crystal  symmetry  system  method  remark  binding energy of the lowest-energy configuration found (positive = attractive) [eV]
copper  Fm-3m  Mg-H pair (Mg on Cu's site and interstitial H), 108-site supercell  PBEsol on rescaled r2SCAN geometries  not checked against measurements  0.012